Calculated properties

r2SCAN meta-GGA gives hexagonal Y2Co3Ge (10-10) (space group P6_3/mmc) (13.4 Å slab) a density of states N(E) averaged over approximately E_F ± 0.2 eV of 0.621 states/eV per atom, a spin polarisation of the electronic states near the Fermi level of -24.75 % and a highest spin magnetic moment among all atomic sites of 1.823 μB.
DFT-LDA gives Mo incorporated on the Nb sublattice (MoNb) (site 2 of 2) in hexagonal Ta2Nb3CN4 (space group P-6m2) (substitution level 1/12) (remark: doubtful: it includes the strain energy of another functional's geometry) a substitution energy E_sub of 1.1 eV.
SevenNet-0 (machine-learned potential) gives monoclinic MgZr3Ir2NiAlGa (space group Pm) a bulk modulus of 120 GPa.
DFT (PBEsol) predicts that Ca incorporated on the Mg sublattice (CaMg) in cubic ordered Mg0.5Zn0.5Ag (space group Fm-3m) (substitution level 1/8) has a substitution energy E_sub of 0.3 eV.